DFT results

According to r²SCAN+rVV10, the reaction TiCl3* → TiCl2* + Cl* (further dissociation; following TiCl4 → TiCl3* + Cl*; the grafted Ti is bonded to three Al of the surface) on bare Al(111) (1.10 nm² cell) has a Ti-Cl distance at the transition state (a bond that the reaction breaks) of 3.36 Å and a lower bound on the transition state's imaginary frequency of 61 cm-1. According to r²SCAN+rVV10, the etch step *TiF + HCl(g) → *TiF-Cl + H (on 1 O) (HCl splitting its H-Cl bond) on fluorinated (110) facet of rutile-phase TiO2 bearing 5.2 terminally bonded and 5.2 bridge-bonded fluorine atoms per nm² (cell area 1.15 nm²) (remark: sensitive to the slab's thickness; the surface is metastable, as it has a lower form) has a Ti-Cl distance at the transition state (a bond that the reaction forms) of 2.57 Å, a Cl-H distance at the transition state (a bond that the reaction breaks) of 1.46 Å and a lower bound on the transition state's imaginary frequency of 545 cm-1.